First-principles data

transition-state theory on optB88-vdW//r2SCAN+rVV10 run on amorphous SiO2 with 4.1 OH/nm², reaction O-H* + Ru(acac)2(CO)2 → O-Ru(acac)(CO)2* + Hacac (Ru(acac)2(CO)2 = bis(acetylacetonato)dicarbonylruthenium) at a full inhibitor layer of bis(dimethylamino)dimethylsilane (bound by SiMe2(NMe2)2 + H* → SiC4H12N* + C2H7N; 2.1 per nm²), less one molecule per cell,, surface cell area 1.45 nm², p = 10 Pa (remark: not checked against measurements; one patch of a glass that a learned potential made; the reference layer relaxed to a lower form; the slab has a lower form; with estimated vibrations) finished: Arrhenius activation energy Ea with the adsorbed state as initial state, T = 250 °C = 1.83 eV, log10 of the first-order rate constant for reaction of the adsorbed species, in s⁻¹, at 250 °C = -6.0, lg(k_rev/s⁻¹), T = 250 °C = 7.2, EA (Arrhenius) for volatile product desorption at 250 °C = 0.99 eV, log10 k_des (k_des in s⁻¹) for the gaseous product at 250 °C = 9.4, log10 of the reaction probability at 250 °C = -11.0
transition-state theory on HSE06-D3(BJ)//r2SCAN+rVV10 run on amorphous Si3N4 with 4.3 NH2 and 4.3 NH per 100 Å² of surface, reaction N-H* + PH2(tBu) → N-PH(tBu)* + H2 (PH2(tBu) = (tert-butyl)phosphine), surface cell area 1.16 nm², p = 10 Pa (remark: r2SCAN+rVV10 missed its lab check on sticking probabilities; its edge-sharing tetrahedra may be unusually reactive; one patch of a glass that a learned potential made; the slab has a lower form; with estimated vibrations) finished: Arrhenius activation energy Ea with the adsorbed state as initial state, T = 250 °C = 2.21 eV, log10 of the first-order rate constant for reaction of the adsorbed species, in s⁻¹, at 250 °C = -10.5, lg(k_rev/s⁻¹), T = 250 °C = -5.1, log10 of the reaction probability at 250 °C = -21.6
transition-state theory on optB88-vdW//r2SCAN+rVV10 run on amorphous HfO2 with 6.7 OH/nm², reaction O-H* + Hf(MeCp)2Me2 → O-Hf(MeCp)2Me* + CH4 (Hf(MeCp)2Me2 = dimethylbis(methylcyclopentadienyl)hafnium) at a full inhibitor layer of (dimethylamino)trimethylsilane (bound by SiMe3(NMe2) + H* → SiC3H9* + C2H7N; 2.5 per nm²), surface cell area 1.19 nm², p = 10 Pa (remark: not checked against measurements; a surface atom is drawn up, over an unknown barrier; an unconfirmed saddle; one patch of a glass that a learned potential made; with estimated vibrations) finished: Arrhenius activation energy Ea with the adsorbed state as initial state, T = 250 °C = 2.18 eV, log10 of the first-order rate constant for reaction of the adsorbed species, in s⁻¹, at 250 °C = -9.7, lg(k_rev/s⁻¹), T = 250 °C = -16.2, log10 of the reaction probability at 250 °C = -19.4